Compound & Space group & Case & Functional & Result \\
\hline
TiCoAl₄ & R-3m & - & PET-OMat-S (machine-learned potential) & atomic volume 17.4 A^3/atom \\
Ba5Fe2RuO10 & I4/mmm & - & PBE+U & largest on-site spin moment 4.130 μB \\
Ti₄VCN₄ & Immm & ε_biax = -1.5% in the (001) plane & DFT-r2SCAN & atomic volume 9.3 A^3/atom \\
Ti4GaAl3 & Pmmm & +1.5% biaxial strain in the (010) plane, other dimensions held & DFT-PBE & ⟨dNN⟩ 2.818 Å; minimum first-shell distance around Ga 2.819 Å; d_max from Ga to its first coordination shell 2.867 Å \\